| Crystal | Space group | Case | Theory | Remark | Result |
|---|---|---|---|---|---|
| reaction Ti(N(CH3)2)2Cl2* + H* → Ti(N(CH3)2)2Cl* + HCl* on Si-terminated C54-TiSi2(111) | - | - | RPBE//rev-vdW-DF2 | - | activation barrier from the separately adsorbed reactants 1.67 eV |
| gas-phase reaction BMe2(OMe) → BMe2 + OMe | - | - | PBE0-D3(BJ) | - | B-O distance to the leaving ligand in the reactant 1.361 Å; total Wiberg-Mayer bond order to the leaving ligand 1.20; relaxed force constant of the bond that breaks 617 N/m; Bader charge on the leaving ligand in the reactant -0.79 e; electronic dissociation energy to unrelaxed fragments 577 kJ/mol |
| neutral complex [CrF(OH)2(H2O)3] in water | - | octahedral, quartet | ωB97M-V/SMD//B3LYP-D4 with no outer waters | - | Wiberg bond order from Cr to F 0.41; lowest Wiberg bond order from Cr to hydroxide 0.55; highest Wiberg bond order from Cr to hydroxide 0.61; lowest Wiberg bond order from Cr to water 0.22; highest Wiberg bond order from Cr to water 0.29 |
| lone Ir adatom on an Au-doped Ir(111) surface (1/4 of top-layer sites substituted) | - | - | transition-state theory on r2SCAN+rVV10 | not checked against measurements; the added element's arrangement is assumed | rate per path of hopping in the easiest direction (25 °C) 5.5e-12 s⁻¹; rate per path of hopping in the easiest direction (100 °C) 3.2e-07 s⁻¹; rate per path of hopping in the easiest direction (250 °C) 0.085 s⁻¹; rate per path of hopping in the easiest direction (400 °C) 87 s⁻¹ |
| otherwise bare Si(001)-2×1 with one Ge atom in the nearest like top site that isn't bonded to the site | - | reaction PH2* → PH* + H* (decomposition of an adsorbed fragment; the group's H moves to a surface Si atom that is two bonds from its site, and its P atom bonds to a surface Ge atom that is two bonds from its site) at the two atoms of one dimer (Si-PH2 and Si-H), 2.36 nm² cell | HSE06-D3(BJ)//r2SCAN+rVV10 | not checked against measurements; a bare dimer is flat rather than buckled in some state | reaction energy (to the product, at the best site found) -0.54 eV |
| gas-phase oxidative addition Rh(C2H4)2(acac) + NH3 → RhH(C2H4)2(acac)(NH2) | - | acac: acetylacetonate | PBE0-D3(BJ)//ωB97X-D3(BJ) | the same calculation in ωB97M-V missed its lab check on transition metals' reaction enthalpies | reaction enthalpy at 298 K 115.5 kJ/mol |
| gas-phase dissociative electron attachment e⁻ + ZnMe(CH2Ph) → ZnMe + CH2Ph⁻ | - | - | r2SCAN-D4//ωB97X-D3(BJ) | not checked against measurements | thermochemical threshold energy at 0 K 1.60 eV |
| Mg at the Σ5 (001) twist grain boundary in bcc Mo | - | substituting for Mo, 1.01 solute atoms per nm² | LAK + Landauer transport | the same calculation in r2SCAN missed its lab check on pure metals' clean boundaries; may not be converged | specific resistance added to the clean boundary's -0.030 fΩ m²; specific resistance 1.15 fΩ m²; mean electron reflection probability 58.0 %; Landauer conductance per area 0.5023 ×10¹⁵ S/m² |
| SiC | P63mc | interstitial Na at the double Shockley stacking fault (6,2) on (0001), 4H polytype, Zhdanov numbers counted towards the Si face, charge +1 | r2SCAN (VASP) | - | Bader charge of Na (on the lowest site in or beside the fault) 0.7 e; shortest Na-C distance (on the lowest site in or beside the fault) 1.986 Å; Bader charge of Na (far from the fault) 0.7 e; shortest Na-C distance (far from the fault) 2.087 Å |
| isolated K⁰–Ni⁰ atom pair | - | lowest electronic state found, spin-unrestricted | scalar-relativistic r2SCAN | - | expectation value of S² (1.8 Å apart) 0.76; expectation value of S² (2 Å apart) 0.77; expectation value of S² (2.2 Å apart) 0.76 |
| isolated Mo⁰–Re⁰ atom pair | - | lowest electronic state found, spin-unrestricted | scalar-relativistic Hartree-Fock | unlike r2SCAN's | net number of unpaired spins (0.4 Å apart) 3; net number of unpaired spins (0.8 Å apart) 1 |
| an isolated pair of neutral Cd and Sb atoms | - | lowest electronic state found, positive if the Sb end is positive | scalar-relativistic r2SCAN | - | dipole moment (0.35 Å apart) -0.33 D; dipole moment (0.4 Å apart) -0.47 D; dipole moment (0.45 Å apart) -0.72 D; dipole moment (0.5 Å apart) -0.78 D; dipole moment (0.6 Å apart) 0.43 D; dipole moment (0.7 Å apart) 0.56 D |